DFT results

- Hg4Cd2Se5S [Cm]: MACE-MPA-0+D3(BJ) (machine-learned potential) Hill shear modulus 10.56 GPa, VRH Young's modulus 29.42 GPa, max. Γ phonon freq. (computed cell) 254.0 cm^-1, enthalpy of mixing ΔH_mix from the Cmc21 end members CdHg2S3 and CdHg2Se3 -1.951 meV per atom, Poisson's ratio (Voigt–Reuss–Hill average) 0.393, longitudinal sound velocity vl (polycrystalline) 2.925 km/s
- TiHfWO6 [P1]: PBEsol Hill shear modulus 7.39 GPa, VRH Young's modulus 20.67 GPa, max. Γ phonon freq. (computed cell) 974.4 cm^-1, enthalpy of mixing ΔH_mix from the C2 end members WTi2O6 and WHf2O6 10.65 meV per atom, Poisson's ratio (Voigt–Reuss–Hill average) 0.398, longitudinal sound velocity vl (polycrystalline) 3.136 km/s